DFT results

formula, system, theory, remark, quadrupole coupling C_Q of ¹⁷O [MHz]
reduced-density amorphous InGaZnO4 (ρ = 5.53 g cm⁻³), "O atom (bonded to 2 In and 1 Ga; 3.81 Å from the defect) at an O vacancy (charge 0; the missing O was bonded to 2 In and 1 Ga; nearest metals Ga at 1.8 Å, In at 1.8 Å, In at 2.7 Å, Ga at 2.9 Å and Zn at 3.3 Å)", HSE06 on r2SCAN geometries, such values missed their lab check; a learned potential made the glass, 5.53